Computed values

According to WC, ordered Cs₀.₅Rb₀.₅InBr₂ (C2) (remark: doubtful: it includes the strain energy of another functional's geometry) has an energy of mixing ΔE_mix (reference states: CsInBr₂ and RbInBr₂, both in space group C2/c) of 4.073 meV atom⁻¹.